Simulation summary

rhombohedral H2HfTeO6 (space group R-3)
functional: PET-MAD-S 1.6 (machine-learned potential)
lowest Γ-point phonon frequency excluding acoustic modes (imaginary reported as negative): -1396 cm^-1